DFT results

The reaction Bi (adatom) + Sb (top layer) → Bi (top layer) + Sb (adatom) (incorporation of an adatom) on bare GaSb(110) surface (1.58 nm² surface cell) was studied in r2SCAN+rVV10, where its Bader charge of the Bi adatom equals 0.06 e and its Bader atomic charge of Bi in the outermost layer equals -0.13 e.